Simulation summary

Compound; Case; Functional; Average distance between Al and the ligand's coordinating O [Å]; Average Al–OH bond length [Å]; Average Al–OH₂ bond length [Å]; nHB donated to outer-shell waters; Number of HOH···solute hydrogen bonds from the outer waters
monocation [Al(H3SiO4)(OH)(H2O)4]⁺ in water solution; "octahedral, singlet, ligand bound by 1 O, protonated at O ×3; ligand, in any protonation state: silicate"; B3LYP-D4/C-PCM with 12 explicit outer waters; 1.831; 1.834; 1.969; 8; 6